Computed values

According to harmonic transition-state theory on r2SCAN+rVV10//rev-vdW-DF2, Rh(CH2CHCH2)3* → Rh(CH2CHCH2)2(CH2CHCH)* + H* on Rh(111) precovered with 5.7 NH/nm² (supercell area of 1.57 nm²) (remark: the same calculation in rev-vdW-DF2 missed its lab check on clean surfaces' barriers; the barrier may be too low, as DFT didn't follow the whole path; DFT didn't follow the whole path; the slab's lower magnetic state isn't used; may be too fast, as any rise to the separated fragments isn't counted) has a log10(k_1/s⁻¹), forward step, T = 200 °C of 6.9, a log10(k_1/s⁻¹), forward step, T = 300 °C of 7.8 and a log10(k_1/s⁻¹), forward step, T = 400 °C of 8.4. At the harmonic transition-state theory on RPBE//rev-vdW-DF2 level, the elementary step CCH2OH* + O* → CCHOH* + OH* on Ru(0001) shows a log10 of the forward rate coefficient in s⁻¹ per surface site at 200 °C, for unit coverages of the reactants of 1.1, a log10 of the forward rate coefficient in s⁻¹ per surface site at 300 °C, for unit coverages of the reactants of 3.2, a log10 of the forward rate coefficient in s⁻¹ per surface site at 400 °C, for unit coverages of the reactants of 4.7 and a log10 of the backward rate constant in site⁻¹ s⁻¹ at 300 °C and unit coverages of 4.3.